## ZnCdSeTe (space group R3m), under uniaxial strain of +1% in the [1-100] direction
PET-MAD-S 1.6 (machine-learned potential) results
ΔE vs. the undeformed cell: 0.419 meV atom⁻¹
σ (uniaxial, tension positive): 0.504 GPa

## Au<sub>7</sub>Pd (space group Cmmm), ε = -3% along [100], all other strain components zero
DFT-PBEsol results
remark: doubtful
ΔE vs. the undeformed cell: 11.29 meV atom⁻¹

## Fe<sub>2</sub>CdO<sub>4</sub> (space group I4<sub>1</sub>/amd), ε<sub>biax</sub> = -2% in the (001) plane
MACE-MPA-0 (machine-learned potential) results
remark: doubtful
ΔE vs. the undeformed cell: 4.728 meV atom⁻¹
average in-plane stress (σ<sub>xx</sub> + σ<sub>yy</sub>)/2 (tensile > 0): -2.981 GPa

## 4H-SiC, ε<sub>biax</sub> = -4.5% in the (0001) plane
PET-OMat-S (machine-learned potential) results
ΔE vs. the undeformed cell: 84.74 meV atom⁻¹
average in-plane stress (σ<sub>xx</sub> + σ<sub>yy</sub>)/2 (tensile > 0): -31.16 GPa

## GaInPSb (space group R3m), under uniaxial strain of +3% in the [11-20] direction
SevenNet-l3i5 (machine-learned potential) results
ΔE vs. the undeformed cell: 3.481 meV atom⁻¹
σ (uniaxial, tension positive): 1.318 GPa

## Nb<sub>2</sub>AsP (space group Pc), ε<sub>biax</sub> = -2.25% in the (001) plane
PET-OMat-S (machine-learned potential) results
ΔE vs. the undeformed cell: 17.14 meV atom⁻¹
average in-plane stress (σ<sub>xx</sub> + σ<sub>yy</sub>)/2 (tensile > 0): -7.326 GPa

## ε-In<sub>2</sub>S<sub>3</sub>, ε<sub>biax</sub> = +3% in the (11-20) plane
DFT-PBEsol results
ΔE vs. the undeformed cell: 11.92 meV atom⁻¹
average in-plane stress (σ<sub>xx</sub> + σ<sub>yy</sub>)/2 (tensile > 0): 2.977 GPa

## Cd<sub>3</sub>S<sub>2</sub>Se (space group P3m1), under uniaxial strain of +2% in the [0001] direction
Stillinger-Weber (force field) results
ΔE vs. the undeformed cell: 3.342 meV atom⁻¹
σ (uniaxial, tension positive): 2.053 GPa

## Pt<sub>2</sub>CoSi<sub>6</sub> (space group I4/mmm), +2.25% shear, axes [100] and [001]
SevenNet-l3i5 (machine-learned potential) results
ΔE vs. the undeformed cell: 0.773 meV atom⁻¹
shear stress σ<sub>s</sub>: 0.744 GPa

## rutile-type ZrO<sub>2</sub>, ε<sub>biax</sub> = +1% in the (001) plane
MACE-MPA-0+D3(BJ) (machine-learned potential) results
ΔE vs. the undeformed cell: 2.535 meV atom⁻¹
average in-plane stress (σ<sub>xx</sub> + σ<sub>yy</sub>)/2 (tensile > 0): 3.052 GPa

## GeSi<sub>3</sub> (space group P3m1), ε<sub>biax</sub> = +1% in the (10-10) plane
Tersoff (force field) results
ΔE vs. the undeformed cell: 2.377 meV atom⁻¹
average in-plane stress (σ<sub>xx</sub> + σ<sub>yy</sub>)/2 (tensile > 0): 1.827 GPa

## NiPt<sub>2</sub>Co (space group Cmmm), ε<sub>biax</sub> = +0.75% in the (100) plane
EAM (force field) results
remark: not the ground state
ΔE vs. the undeformed cell: 1.264 meV atom⁻¹
average in-plane stress (σ<sub>xx</sub> + σ<sub>yy</sub>)/2 (tensile > 0): 2.123 GPa

## Mg3ZnO4 (space group Pm-3m), +1% uniaxial strain along [110]
PBE+D3 results
ΔE vs. the undeformed cell: 0.822 meV atom⁻¹
σ (uniaxial, tension positive): 2.641 GPa

## AlInO<sub>3</sub> (space group R3c), ε<sub>biax</sub> = +0.75% in the (0001) plane
SevenNet-0 (machine-learned potential) results
ΔE vs. the undeformed cell: 1.455 meV atom⁻¹
average in-plane stress (σ<sub>xx</sub> + σ<sub>yy</sub>)/2 (tensile > 0): 2.917 GPa

## Pt<sub>2</sub>GeSi (space group Pmc2<sub>1</sub>), ε<sub>biax</sub> = +2% in the (001) plane
SevenNet-0 (machine-learned potential) results
ΔE vs. the undeformed cell: 4.001 meV atom⁻¹
average in-plane stress (σ<sub>xx</sub> + σ<sub>yy</sub>)/2 (tensile > 0): 1.904 GPa

## Nb<sub>3</sub>TaN<sub>4</sub> (space group Imm2), ε<sub>biax</sub> = +2.4% in the (001) plane
MACE-MPA-0 (machine-learned potential) results
ΔE vs. the undeformed cell: 24.99 meV atom⁻¹
average in-plane stress (σ<sub>xx</sub> + σ<sub>yy</sub>)/2 (tensile > 0): 15.01 GPa

## CuAgCl<sub>2</sub> (space group P3m1), ε<sub>biax</sub> = -2.4% in the (0001) plane
PET-OMat-S (machine-learned potential) results
ΔE vs. the undeformed cell: 2.996 meV atom⁻¹
average in-plane stress (σ<sub>xx</sub> + σ<sub>yy</sub>)/2 (tensile > 0): -0.860 GPa

## Ga3N2As (space group I-4m2), -3% biaxial strain in the (100) plane
PET-OMAD-S (machine-learned potential) results
ΔE vs. the undeformed cell: 13.94 meV atom⁻¹
average in-plane stress (σ<sub>xx</sub> + σ<sub>yy</sub>)/2 (tensile > 0): -5.335 GPa

## WSSe, freestanding sheet, isotropic in-plane strain of +2%
DFT-PBE results
ΔE vs. the undeformed cell: 11.13 meV atom⁻¹
average in-plane stress (tensile positive): 2.938 N/m

## TiZrSr<sub>2</sub>O<sub>6</sub> (space group I4/m), under uniaxial strain of -0.75% in the [110] direction
DFT-PBEsol results
ΔE vs. the undeformed cell: 0.668 meV atom⁻¹
σ (uniaxial, tension positive): -2.005 GPa

## Zn<sub>6</sub>Cd<sub>2</sub>S<sub>7</sub>Se (space group Cm), ε<sub>biax</sub> = +1.5% in the (010) plane
PET-MAD-S 1.6 (machine-learned potential) results
ΔE vs. the undeformed cell: 3.567 meV atom⁻¹
average in-plane stress (σ<sub>xx</sub> + σ<sub>yy</sub>)/2 (tensile > 0): 1.774 GPa

## Co<sub>6</sub>MoW (space group P-6m2), ε<sub>biax</sub> = +0.8% in the (11-20) plane
PET-OMat-S (machine-learned potential) results
ΔE vs. the undeformed cell: 2.075 meV atom⁻¹
average in-plane stress (σ<sub>xx</sub> + σ<sub>yy</sub>)/2 (tensile > 0): 3.601 GPa

## InCuSe<sub>2</sub> (space group P-4m2), ε<sub>biax</sub> = -1% in the (001) plane
rSCAN results
ΔE vs. the undeformed cell: 1.186 meV atom⁻¹
average in-plane stress (σ<sub>xx</sub> + σ<sub>yy</sub>)/2 (tensile > 0): -0.689 GPa

## Nb<sub>2</sub>AsP<sub>3</sub> (space group Cm), under uniaxial strain of -2.25% in the [001] direction
MACE-MPA-0 (machine-learned potential) results
ΔE vs. the undeformed cell: 5.046 meV atom⁻¹
σ (uniaxial, tension positive): -4.204 GPa

## Zn<sub>3</sub>YPAs<sub>2</sub> (space group P-6m2), ε<sub>biax</sub> = +1.5% in the (11-20) plane
PET-OMAD-S (machine-learned potential) results
ΔE vs. the undeformed cell: 3.628 meV atom⁻¹
average in-plane stress (σ<sub>xx</sub> + σ<sub>yy</sub>)/2 (tensile > 0): 1.510 GPa

## Cd<sub>2</sub>Pb<sub>3</sub>Se<sub>5</sub> (space group C2/m), ε<sub>biax</sub> = -2% in the (001) plane
DFT-PBEsol results
ΔE vs. the undeformed cell: 7.551 meV atom⁻¹
average in-plane stress (σ<sub>xx</sub> + σ<sub>yy</sub>)/2 (tensile > 0): -2.316 GPa

## AlGa<sub>5</sub>P<sub>3</sub>As<sub>3</sub> (space group Pm), ε<sub>biax</sub> = +1.2% in the (010) plane
PET-OMAD-S+D3(BJ) (machine-learned potential) results
ΔE vs. the undeformed cell: 2.880 meV atom⁻¹
average in-plane stress (σ<sub>xx</sub> + σ<sub>yy</sub>)/2 (tensile > 0): 1.836 GPa

## Ti<sub>3</sub>HfO<sub>8</sub> (space group C2/m), ε = +3% along [010], all other strain components zero
PET-MAD-S 1.6 (machine-learned potential) results
ΔE vs. the undeformed cell: 13.79 meV atom⁻¹
σ (uniaxial, tension positive): 13.16 GPa

## In<sub>5</sub>PSb<sub>4</sub> (space group R3m), +2.25% shear, axes [0001] and [1-100]
PET-OMat-S (machine-learned potential) results
ΔE vs. the undeformed cell: 0.783 meV atom⁻¹
shear stress σ<sub>s</sub>: 0.344 GPa

## GaLiAsCl (space group I2<sub>1</sub>2<sub>1</sub>2<sub>1</sub>), ε<sub>biax</sub> = +1% in the (010) plane
DFT-PBE results
ΔE vs. the undeformed cell: 0.386 meV atom⁻¹
average in-plane stress (σ<sub>xx</sub> + σ<sub>yy</sub>)/2 (tensile > 0): 0.375 GPa

## NiRb<sub>2</sub>Te<sub>2</sub> (space group Immm), ε = +2% along [010], all other strain components zero
DFT-PBE results
ΔE vs. the undeformed cell: 1.361 meV atom⁻¹
σ (uniaxial, tension positive): 0.617 GPa

## Ag2V3S6Te (space group P-62m), +2.4% uniaxial strain along [1-100], other dimensions held
PET-OMat-S (machine-learned potential) results
ΔE vs. the undeformed cell: 4.088 meV atom⁻¹
σ (uniaxial, tension positive): 3.006 GPa